Calculated properties

ordered Hf0.5Zr0.5Os in Fm-3m, #225, (110) surface / r2SCAN / E_surf: 2.7 J m-2
Ti4Cd2O in C2/m, (20-3) surface / r2SCAN / E_surf: 1.5 J m-2